First-principles data

Within r2SCAN, InNb3(PO4)6 (R3) (remark: signs depend on the cell's orientation) is found to have a linear EO (Pockels) coefficient r33 of 2.33 pm/V, a linear EO (Pockels) coefficient r11 of 1.33 pm/V, a linear EO (Pockels) coefficient r22 of -0.78 pm/V, a linear EO (Pockels) coefficient r13 of -0.64 pm/V, a linear EO (Pockels) coefficient r41 of -0.14 pm/V and a linear EO (Pockels) coefficient r51 of -0.10 pm/V.

CsSiB3O7 (Pna2_1) was studied in r2SCAN (remark: signs depend on the cell's orientation), where its linear EO (Pockels) coefficient r33 equals -1.03 pm/V, its linear EO (Pockels) coefficient r23 equals 0.88 pm/V, its linear EO (Pockels) coefficient r42 equals 0.67 pm/V, its linear EO (Pockels) coefficient r51 equals 0.51 pm/V and its linear EO (Pockels) coefficient r13 equals 0.51 pm/V.

Within r2SCAN, Li2TeO4 (P4_122) (remark: signs depend on the cell's orientation) is found to have a linear EO (Pockels) coefficient r41 of -0.04 pm/V.

Within r²SCAN and r²SCAN+rVV10, Mg3ZnSe4 (P-43m) (remark: signs depend on the cell's orientation) is found to have a linear EO (Pockels) coefficient r41 of -0.63 pm/V.

ZnInGaTe2Se2 (C2) was studied in r²SCAN and r²SCAN+rVV10 (remark: signs depend on the cell's orientation), where its linear EO (Pockels) coefficient r63 equals -0.03 pm/V and its linear EO (Pockels) coefficient r52 equals 0.00 pm/V.

Within r²SCAN and r²SCAN+rVV10, AsS5F (P1) (remark: signs depend on the cell's orientation) is found to have a linear EO (Pockels) coefficient r22 of 1.11 pm/V, a linear EO (Pockels) coefficient r41 of -0.95 pm/V, a linear EO (Pockels) coefficient r43 of -0.76 pm/V, a linear EO (Pockels) coefficient r23 of 0.66 pm/V, a linear EO (Pockels) coefficient r63 of -0.42 pm/V and a linear EO (Pockels) coefficient r62 of -0.33 pm/V.

Within r2SCAN, Ba3Ti2O7 (Fmm2) (remark: signs depend on the cell's orientation) is found to have a linear EO (Pockels) coefficient r33 of -22.7 pm/V, a linear EO (Pockels) coefficient r51 of -14.8 pm/V, a linear EO (Pockels) coefficient r13 of -10.6 pm/V, a linear EO (Pockels) coefficient r23 of -7.54 pm/V and a linear EO (Pockels) coefficient r42 of -5.33 pm/V.

Within r2SCAN, Al3O3(PO4) (R3m) (remark: signs depend on the cell's orientation) is found to have a linear EO (Pockels) coefficient r22 of 0.97 pm/V, a linear EO (Pockels) coefficient r13 of 0.69 pm/V, a linear EO (Pockels) coefficient r51 of 0.48 pm/V and a linear EO (Pockels) coefficient r33 of -0.31 pm/V.